- rhombohedral VCo3 (0001) in R-3m, No. 166, film 13.9 angstroms in thickness: r²SCAN (remark: doubtful) mean nearest-neighbor separation 2.430 angstrom, slab thickness d between the centres of the outermost atoms 12.13 angstrom, smallest interatomic separation 2.410 angstrom
- tetragonal YZr2Zn (110) in P4mm, No. 99, film 9.3 angstroms in thickness: r²SCAN mean nearest-neighbor separation 2.923 angstrom, slab thickness d between the centres of the outermost atoms 7.609 angstrom, smallest interatomic separation 2.725 angstrom
- tetragonal Cs2PdHgCl6 (100) in I4/mmm, No. 139, film 7.4 angstroms in thickness: HSE06 mean nearest-neighbor separation 2.531 angstrom, slab thickness d between the centres of the outermost atoms 5.856 angstrom, smallest interatomic separation 2.278 angstrom
- orthorhombic Ru3Ga2Al (100) in Cmmm, No. 65, film 8.4 angstroms in thickness: r²SCAN mean nearest-neighbor separation 2.566 angstrom, slab thickness d between the centres of the outermost atoms 6.482 angstrom, smallest interatomic separation 2.551 angstrom
- orthorhombic Ca6Mg5Al (001) in Immm, No. 71, film 8.2 angstroms in thickness: r²SCAN mean nearest-neighbor separation 3.300 angstrom, slab thickness d between the centres of the outermost atoms 5.654 angstrom, smallest interatomic separation 3.273 angstrom
- triclinic Ag4Al5 (001) in P-1, No. 2, film 13.5 angstroms in thickness: r²SCAN mean nearest-neighbor separation 2.770 angstrom, slab thickness d between the centres of the outermost atoms 11.48 angstrom, smallest interatomic separation 2.759 angstrom
- trigonal Ag2AuIn (11-20) in P3m1, No. 156, film 4.5 angstroms in thickness: r²SCAN mean nearest-neighbor separation 2.761 angstrom, slab thickness d between the centres of the outermost atoms 3.999 angstrom, smallest interatomic separation 2.725 angstrom
- trigonal Nb3V4Sn2 (11-20) in P-3m1, No. 164, film 6.7 angstroms in thickness: r²SCAN mean nearest-neighbor separation 2.594 angstrom, slab thickness d between the centres of the outermost atoms 4.686 angstrom, smallest interatomic separation 2.419 angstrom
- rhombohedral CoCu6Al (11-20) in R-3m, No. 166, film 6.0 angstroms in thickness: PBEsol mean nearest-neighbor separation 2.432 angstrom, slab thickness d between the centres of the outermost atoms 4.239 angstrom, smallest interatomic separation 2.390 angstrom
- trigonal CoPtCu4 (10-10) in P-3m1, No. 164, film 4.5 angstroms in thickness: r²SCAN mean nearest-neighbor separation 2.426 angstrom, slab thickness d between the centres of the outermost atoms 3.425 angstrom, smallest interatomic separation 2.298 angstrom
- tetragonal SrCrNiP2 (100) in I-4m2, No. 119, film 3.8 angstroms in thickness: PBEsol mean nearest-neighbor separation 2.340 angstrom, slab thickness d between the centres of the outermost atoms 4.731 angstrom, smallest interatomic separation 2.141 angstrom
- hexagonal Co3Ag (11-20) in P-6m2, No. 187, film 6.4 angstroms in thickness: PBEsol mean nearest-neighbor separation 2.398 angstrom, slab thickness d between the centres of the outermost atoms 5.827 angstrom, smallest interatomic separation 2.287 angstrom